| compound | case | theory | remark | result |
|---|---|---|---|---|
| gaseous IrOF2⁺ | singlet, cation of: difluorooxoiridium | ωB97X-D3(BJ) | - | Hirshfeld charge q(Ir) 1.01 e; Hirshfeld charge q(O) 0.07 e; per-atom F Hirshfeld charge -0.04 e |
| gaseous IrOF3⁺ | doublet, cation of: trifluorooxoiridium | ωB97X-D3(BJ) | - | Hirshfeld charge q(Ir) 1.12 e; Hirshfeld charge q(O) 0.03 e; per-atom F Hirshfeld charge -0.05 e; Ir Hirshfeld spin population 0.51; O Hirshfeld spin population 0.37; lowest spin population on an individual fluorine atom from Hirshfeld analysis 0.04 |
| gaseous Ir(EtCp)⁻ | quartet, anion of: (ethylcyclopentadienyl)iridium | ωB97X-D3(BJ) | - | Hirshfeld charge q(Ir) -0.43 e; Hirshfeld charge of the ethylcyclopentadienyl group -0.57 e; Ir Hirshfeld spin population 2.53; Hirshfeld spin population on the ethylcyclopentadienyl ligand 0.47 |
| gaseous IrF2(OH)⁻ | doublet, anion of: difluoro(hydroxo)iridium | ωB97X-D3(BJ) | - | Hirshfeld charge q(Ir) 0.03 e; Hirshfeld q_min(F) -0.37 e; highest q_Hirshfeld among the F atoms -0.36 e; charge on the hydroxy group from Hirshfeld population analysis -0.30 e; Ir Hirshfeld spin population 0.88; lowest spin population on an individual fluorine atom from Hirshfeld analysis 0.06 |
| gaseous Ir(NMe2)3⁻ | doublet, anion of: tris(dimethylamido)iridium | ωB97X-D3(BJ) | - | Hirshfeld charge q(Ir) 0.07 e; Hirshfeld charge on each NMe2 ligand -0.36 e; Ir Hirshfeld spin population 0.68; lowest Hirshfeld spin population of any NMe2 ligand 0.04; maximum spin population on an individual dimethylamide ligand from Hirshfeld analysis 0.14 |
| gaseous Ir(PF3)⁺ | triplet, cation of: (trifluorophosphine)iridium | ωB97X-D3(BJ) | - | Hirshfeld charge q(Ir) 0.59 e; q_Hirshfeld(PF3) 0.41 e; Ir Hirshfeld spin population 1.95; Hirshfeld spin population on the trifluorophosphine ligand 0.05 |
| gaseous IrMeF3⁻ | triplet, anion of: trifluoro(methyl)iridium | ωB97X-D3(BJ) | - | Hirshfeld charge q(Ir) 0.25 e; charge on the methyl ligand from Hirshfeld population analysis -0.26 e; Hirshfeld q_min(F) -0.43 e; highest q_Hirshfeld among the F atoms -0.28 e; Ir Hirshfeld spin population 1.63; Hirshfeld spin population on the methyl ligand 0.01 |
| gaseous Ir(CO)(PH3) | name: carbonyl(phosphine)iridium | ωB97X-D3(BJ) | - | Hirshfeld charge q(Ir) -0.17 e; Hirshfeld (stockholder) charge of bound CO -0.05 e; net charge on coordinated phosphine from Hirshfeld population analysis 0.22 e; Ir Hirshfeld spin population 1.02; integrated spin density on the CO ligand (Hirshfeld partitioning) -0.02; Hirshfeld spin population on the PH₃ ligand 0.01 |
| gaseous Ir(hfac)(C2H4)⁺ | doublet, cation of: (ethylene)(hexafluoroacetylacetonato)iridium | ωB97X-D3(BJ) | - | Hirshfeld charge q(Ir) 0.62 e; Hirshfeld charge on the hexafluoroacetylacetonato ligand 0.12 e; Hirshfeld charge on the C2H4 ligand 0.26 e; Ir Hirshfeld spin population 0.96; Hirshfeld spin population on the hexafluoroacetylacetonato ligand 0.02; Hirshfeld spin population on the ethylene ligand 0.02 |
| gaseous Ir(thd) | name: (2,2,6,6-tetramethyl-3,5-heptanedionato)iridium | ωB97X-D3(BJ) | - | Hirshfeld charge q(Ir) 0.04 e; Hirshfeld charge on the 2,2,6,6-tetramethyl-3,5-heptanedionato ligand -0.05 e |
| gaseous IrOBr4 | name: tetrabromooxoiridium | ωB97X-D3(BJ) | - | Hirshfeld charge q(Ir) 0.42 e; Hirshfeld charge q(O) -0.10 e; Hirshfeld q_min(Br) -0.17 e; highest q_Hirshfeld among the Br atoms 0.01 e; Ir Hirshfeld spin population 0.43; O Hirshfeld spin population 0.49 |
| gaseous Ir(dmae)⁺ | doublet, cation of: (2-dimethylaminoethoxo)iridium | ωB97X-D3(BJ) | - | Hirshfeld charge q(Ir) 0.46 e; Hirshfeld charge on the 2-dimethylaminoethoxo ligand 0.54 e; Ir Hirshfeld spin population 0.79; Hirshfeld spin population on the 2-dimethylaminoethoxo ligand 0.21 |
| gaseous IrO2F⁻ | doublet, anion of: fluorodioxoiridium | ωB97X-D3(BJ) | - | Hirshfeld charge q(Ir) 0.20 e; per-atom O Hirshfeld charge -0.43 e; Hirshfeld charge q(F) -0.34 e; Ir Hirshfeld spin population 0.56; Hirshfeld spin population per O atom 0.22; F Hirshfeld spin population -0.01 |
| gaseous Ir(hfac)(CO)2⁺ | doublet, cation of: dicarbonyl(hexafluoroacetylacetonato)iridium | ωB97X-D3(BJ) | - | Hirshfeld charge q(Ir) 0.49 e; Hirshfeld charge on the hexafluoroacetylacetonato ligand 0.04 e; Hirshfeld partial charge on each coordinated CO 0.23 e; Ir Hirshfeld spin population 0.98; Hirshfeld spin population on the hexafluoroacetylacetonato ligand 0.02; spin population of each coordinated CO from Hirshfeld analysis 0.00 |
| gaseous IrHCl2 | name: dichlorohydridoiridium | ωB97X-D3(BJ) | - | Hirshfeld charge q(Ir) 0.21 e; Hirshfeld charge q(H) 0.04 e; per-atom Cl Hirshfeld charge -0.12 e; Ir Hirshfeld spin population 1.45; H Hirshfeld spin population -0.01; Hirshfeld spin population per Cl atom 0.28 |
| gaseous IrCp(C2Me2)⁻ | doublet, anion of: (2-butyne)(cyclopentadienyl)iridium | ωB97X-D3(BJ) | - | Hirshfeld charge q(Ir) -0.04 e; q_Hirshfeld(Cp) -0.50 e; Hirshfeld charge on the 2-butyne ligand -0.46 e; Ir Hirshfeld spin population 0.68; sum of Hirshfeld atomic spin populations over the Cp ligand 0.16; Hirshfeld spin population on the 2-butyne ligand 0.15 |
| gaseous IrCp(C2H4)⁻ | doublet, anion of: (cyclopentadienyl)(ethylene)iridium | ωB97X-D3(BJ) | - | Hirshfeld charge q(Ir) -0.03 e; q_Hirshfeld(Cp) -0.50 e; Hirshfeld charge on the C2H4 ligand -0.47 e; Ir Hirshfeld spin population 0.75; sum of Hirshfeld atomic spin populations over the Cp ligand 0.18; Hirshfeld spin population on the ethylene ligand 0.07 |
| gaseous Ir(CO)2(NO)⁻ | doublet, anion of: dicarbonyl(nitrosyl)iridium | ωB97X-D3(BJ) | - | Hirshfeld charge q(Ir) -0.16 e; Hirshfeld partial charge on each coordinated CO -0.22 e; Hirshfeld charge on the nitrosyl ligand -0.39 e; Ir Hirshfeld spin population -0.08; spin population of each coordinated CO from Hirshfeld analysis 0.13; Hirshfeld spin population on the nitrosyl ligand 0.82 |
| gaseous IrH3⁺ | doublet, cation of: iridium trihydride | ωB97X-D3(BJ) | - | Hirshfeld charge q(Ir) 0.72 e; per-atom H Hirshfeld charge 0.09 e; Ir Hirshfeld spin population 0.99; Hirshfeld spin population per H atom 0.00 |
| gaseous Ir(acac)(C4H6)⁻ | doublet, anion of: (acetylacetonato)(butadiene)iridium | ωB97X-D3(BJ) | - | Hirshfeld charge q(Ir) 0.23 e; q_Hirshfeld(acac) -0.89 e; Hirshfeld charge on the butadiene ligand -0.34 e; Ir Hirshfeld spin population 0.01; Hirshfeld spin population on the acetylacetonato ligand 0.97; Hirshfeld spin population on the butadiene ligand 0.01 |
| gaseous IrCl3(NH2)⁺ | singlet, cation of: amidotrichloroiridium | ωB97X-D3(BJ) | - | Hirshfeld charge q(Ir) 0.56 e; Hirshfeld q_min(Cl) 0.02 e; highest q_Hirshfeld among the Cl atoms 0.07 e; amido ligand charge (Hirshfeld) 0.27 e |
| gaseous IrO4 | name: iridium tetroxide | ωB97X-D3(BJ) | - | Hirshfeld charge q(Ir) 0.93 e; per-atom O Hirshfeld charge -0.23 e; Ir Hirshfeld spin population 0.40; Hirshfeld spin population per O atom 0.15 |
| gaseous IrCl2Br | name: bromodichloroiridium | ωB97X-D3(BJ) | - | Hirshfeld charge q(Ir) 0.24 e; per-atom Cl Hirshfeld charge -0.10 e; Hirshfeld charge q(Br) -0.05 e; Ir Hirshfeld spin population 1.36; Hirshfeld spin population per Cl atom 0.26; Br Hirshfeld spin population 0.13 |
| gaseous IrHCl⁺ | triplet, cation of: chlorohydridoiridium | ωB97X-D3(BJ) | - | Hirshfeld charge q(Ir) 0.77 e; Hirshfeld charge q(H) 0.08 e; Hirshfeld charge q(Cl) 0.15 e; Ir Hirshfeld spin population 1.69; H Hirshfeld spin population -0.01; Cl Hirshfeld spin population 0.32 |
| gaseous IrO2I2 | name: diiododioxoiridium | ωB97X-D3(BJ) | - | Hirshfeld charge q(Ir) 0.47 e; per-atom O Hirshfeld charge -0.23 e; per-atom I Hirshfeld charge 0.00 e; Ir Hirshfeld spin population 0.41; Hirshfeld spin population per O atom 0.36; Hirshfeld spin population per I atom -0.07 |
| gaseous Ir(Me-amd)(cod) | name: (1,5-cyclooctadiene)(N,N'-dimethylacetamidinato)iridium | ωB97X-D3(BJ) | - | Hirshfeld charge q(Ir) 0.19 e; Hirshfeld charge on the N,N'-dimethylacetamidinato ligand -0.06 e; Hirshfeld charge on the 1,5-cyclooctadiene ligand -0.13 e |
| gaseous IrH(CO)2 | name: dicarbonylhydridoiridium | ωB97X-D3(BJ) | - | Hirshfeld charge q(Ir) 0.00 e; Hirshfeld charge q(H) 0.00 e; Hirshfeld partial charge on each coordinated CO 0.00 e |
| gaseous IrCl3Br⁺ | singlet, cation of: bromotrichloroiridium | ωB97X-D3(BJ) | - | Hirshfeld charge q(Ir) 0.48 e; per-atom Cl Hirshfeld charge 0.11 e; Hirshfeld charge q(Br) 0.18 e |
| gaseous IrCl(NH2)⁺ | triplet, cation of: amidochloroiridium | ωB97X-D3(BJ) | - | Hirshfeld charge q(Ir) 0.63 e; Hirshfeld charge q(Cl) 0.11 e; amido ligand charge (Hirshfeld) 0.27 e; Ir Hirshfeld spin population 1.52; Cl Hirshfeld spin population 0.28; sum of Hirshfeld atomic spin populations over the amido ligand 0.20 |
| gaseous IrCp(PF3) | name: (cyclopentadienyl)(trifluorophosphine)iridium | ωB97X-D3(BJ) | a ground state's spin is unsure | Hirshfeld charge q(Ir) -0.03 e; q_Hirshfeld(Cp) 0.05 e; q_Hirshfeld(PF3) -0.03 e; Ir Hirshfeld spin population 1.47; sum of Hirshfeld atomic spin populations over the Cp ligand 0.38; Hirshfeld spin population on the trifluorophosphine ligand 0.15 |
| gaseous IrCp(C4H6)⁺ | doublet, cation of: (butadiene)(cyclopentadienyl)iridium | ωB97X-D3(BJ) | - | Hirshfeld charge q(Ir) 0.30 e; q_Hirshfeld(Cp) 0.38 e; Hirshfeld charge on the butadiene ligand 0.32 e; Ir Hirshfeld spin population 0.52; sum of Hirshfeld atomic spin populations over the Cp ligand 0.21; Hirshfeld spin population on the butadiene ligand 0.27 |
| gaseous Ir(PF3)4⁻ | singlet, anion of: tetrakis(trifluorophosphine)iridium | ωB97X-D3(BJ) | - | Hirshfeld charge q(Ir) -0.35 e; Hirshfeld charge on each trifluorophosphine ligand -0.16 e |